RPBE//rev-vdW-DF2 predicts that H₂O adsorbed on Ru(0001) with a precoverage of 2.9 CH₂CHCH₂ nm⁻² (1.02 nm² surface supercell) (remark: the same calculation in rev-vdW-DF2 missed its lab check on clean surfaces) has an Ead (negative = bound) of 0.15 eV.
rev-vdW-DF2//r2SCAN+rVV10 gives SiMe4 adsorbed on a free monolayer of WSe2 (molecular adsorption, coverage 0.66 nm⁻²) (remark: not checked against measurements) an energy of adsorption, negative when adsorption is favorable of -0.33 eV.